r2SCAN + SOC gives Mn1 O4 Se1 [Pnma] a magnetic anisotropy constant K of 0.0007 MJ/m³ and a magnetocrystalline energy of 0.0004 meV per magnetic atom. r2SCAN + SOC gives Br6 Mn2 Pb1 [C2/m] a magnetic anisotropy constant K of 0.021 MJ/m³ and a magnetocrystalline energy of 0.017 meV per magnetic atom. r2SCAN + SOC predicts that Fe10 W2 Y1 [Immm] has a magnetic anisotropy constant K of 0.65 MJ/m³, a magnetocrystalline energy of 0.072 meV per magnetic atom, an anisotropy field of 1.1 T, a magnetic hardness parameter √(K/(μ₀M_s²)) of 0.59 and a theoretical (BH)_max of 462 kJ/m³. r2SCAN + SOC gives Co1 Ni2 Pt1 [I4/mmm] a magnetic anisotropy constant K of -5.21 MJ/m³ and a magnetocrystalline energy of -0.52 meV per magnetic atom. r2SCAN + SOC gives Cr3Ga4 [C2/m] a magnetic anisotropy constant K of 0.011 MJ/m³ and a magnetocrystalline energy of 0.0026 meV per magnetic atom. r2SCAN + SOC predicts that Ge2 Na1 O6 V1 [C2/c] has a magnetic anisotropy constant K of 0.0002 MJ/m³ and a magnetocrystalline energy of 0.0001 meV per magnetic atom. r2SCAN + SOC gives Co3 Pd1 Sc2 [P63/mmc] a magnetic anisotropy constant K of 0.18 MJ/m³, a magnetocrystalline energy of 0.033 meV per magnetic atom, an anisotropy field of 1.0 T, a magnetic hardness parameter √(K/(μ₀M_s²)) of 1.07 and a theoretical (BH)_max of 39 kJ/m³. r2SCAN + SOC predicts that Al7 Co2 Fe2 [C2/m] has a magnetic anisotropy constant K of 0.20 MJ/m³, a magnetocrystalline energy of 0.046 meV per magnetic atom, an anisotropy field of 1.2 T, a magnetic hardness parameter √(K/(μ₀M_s²)) of 1.23 and a theoretical (BH)_max of 34 kJ/m³. r2SCAN + SOC predicts that Al1 Fe2 Pd6 [Fmmm] has a magnetic anisotropy constant K of 0.24 MJ/m³, a magnetocrystalline energy of 0.096 meV per magnetic atom, an anisotropy field of 0.85 T, a magnetic hardness parameter √(K/(μ₀M_s²)) of 0.78 and a theoretical (BH)_max of 98 kJ/m³. r2SCAN + SOC gives Fe1 Ni12 Sb3 [P4/mmm] a magnetic anisotropy constant K of -0.59 MJ/m³ and a magnetocrystalline energy of -0.12 meV per magnetic atom. r2SCAN + SOC predicts that V2Pt9Ag [P4/mmm] has a magnetic anisotropy constant K of 3.47 MJ/m³ and a magnetocrystalline energy of 2.0 meV per magnetic atom. r2SCAN + SOC predicts that ZrTi2Se4 [C2/m] has a magnetic anisotropy constant K of 0.094 MJ/m³ and a magnetocrystalline energy of 0.044 meV per magnetic atom. r2SCAN + SOC gives Cr3SeI6Br [P3m1] a magnetic anisotropy constant K of 0.22 MJ/m³, a magnetocrystalline energy of 0.16 meV per magnetic atom, an anisotropy field of 1.8 T, a magnetic hardness parameter √(K/(μ₀M_s²)) of 1.70 and a theoretical (BH)_max of 19 kJ/m³. r2SCAN + SOC gives Cl5 Cu1 Tl1 V1 [C2/c] a magnetic anisotropy constant K of 0.055 MJ/m³ and a magnetocrystalline energy of 0.065 meV per magnetic atom. r2SCAN + SOC gives Cr1 O6 Sc2 V1 [R3] a magnetic anisotropy constant K of -0.21 MJ/m³ and a magnetocrystalline energy of -0.071 meV per magnetic atom. r2SCAN + SOC predicts that Co2 Ga1 Mg1 [P4/mmm] has a magnetic anisotropy constant K of 2.12 MJ/m³ and a magnetocrystalline energy of 0.35 meV per magnetic atom.